{"formula": "ordered In0.5Ga0.5As", "case": "recoil event initiated on the gallium sublattice, CuAu-ordered ZB, 4 As neighbours, 144 atoms, 0 K, ER = 13.1 eV along [0.79 -1 -0.08], 30° from the nearest bond, 0.6 Å impact parameter at the Ga atom 4.1 Å ahead, single run", "xc": "r2SCAN molecular dynamics", "number of arsenic vacancies remaining": 0.00, "number of gallium vacancies remaining": 1, "number of indium vacancies remaining": 0.00, "residual misplaced atom count (interstitial, shifted or anti-site)": 1, "number of same-species replacements": 0.00, "final PKA displacement [angstrom]": 4.9}